Simulation summary

| crystal | case | theory | remark | result |
|---|---|---|---|---|
| an isolated pair of neutral Mg and Tl atoms | lowest electronic state found, head-on collision, by centre-of-mass energy | scalar-relativistic PBE0 | not checked against measurements; lacks spin-orbit coupling, which matters here | distance of closest approach (at 1 eV) 2.227 Å; distance of closest approach (at 3 eV) 1.990 Å; distance of closest approach (at 10 eV) 1.659 Å; distance of closest approach (at 30 eV) 1.352 Å; distance of closest approach (at 100 eV) 1.056 Å; distance of closest approach (at 300 eV) 0.805 Å |
| isolated system of one neutral boron atom and one neutral rhenium atom | lowest electronic state found, head-on collision, by centre-of-mass energy | scalar-relativistic ωB97M-V | not checked against measurements; lacks spin-orbit coupling, which matters here | distance of closest approach (at 1 eV) 1.427 Å; distance of closest approach (at 3 eV) 1.362 Å; distance of closest approach (at 10 eV) 1.228 Å; distance of closest approach (at 30 eV) 1.052 Å; distance of closest approach (at 100 eV) 0.821 Å; distance of closest approach (at 300 eV) 0.615 Å |
| isolated system of one neutral arsenic atom and one neutral gold atom | lowest electronic state found, head-on collision, by centre-of-mass energy | scalar-relativistic ωB97M-V | not checked against measurements | distance of closest approach (at 1000 eV) 0.685 Å; distance of closest approach (at 3000 eV) 0.505 Å |
| isolated system of one neutral chromium atom and one neutral thallium atom | lowest electronic state found, head-on collision, by centre-of-mass energy | scalar-relativistic ωB97M-V | not checked against measurements; lacks spin-orbit coupling, which matters here | distance of closest approach (at 1 eV) 2.149 Å; distance of closest approach (at 3 eV) 1.993 Å; distance of closest approach (at 10 eV) 1.729 Å; distance of closest approach (at 30 eV) 1.456 Å; distance of closest approach (at 100 eV) 1.147 Å |
| an isolated pair of neutral As and Zr atoms | lowest electronic state found, head-on collision, by centre-of-mass energy | scalar-relativistic LDA | not checked against measurements | distance of closest approach (at 1000 eV) 0.617 Å; distance of closest approach (at 3000 eV) 0.4391 Å |
| isolated system of one neutral sulfur atom and one neutral manganese atom | lowest electronic state found, head-on collision, by centre-of-mass energy | scalar-relativistic MP2 | not checked against measurements | distance of closest approach (at 1000 eV) 0.4657 Å; distance of closest approach (at 3000 eV) 0.3083 Å |
| an isolated pair of neutral As atoms | lowest electronic state found, head-on collision, by centre-of-mass energy | scalar-relativistic Hartree-Fock | not checked against measurements | distance of closest approach (at 1 eV) 1.809 Å; distance of closest approach (at 3 eV) 1.705 Å; distance of closest approach (at 10 eV) 1.531 Å; distance of closest approach (at 30 eV) 1.314 Å; distance of closest approach (at 100 eV) 1.039 Å; distance of closest approach (at 300 eV) 0.811 Å |
| isolated system of one neutral bromine atom and one neutral iridium atom | lowest electronic state found, head-on collision, by centre-of-mass energy | scalar-relativistic Hartree-Fock | not checked against measurements | distance of closest approach (at 300 eV) 0.934 Å; distance of closest approach (at 1000 eV) 0.689 Å; distance of closest approach (at 3000 eV) 0.509 Å |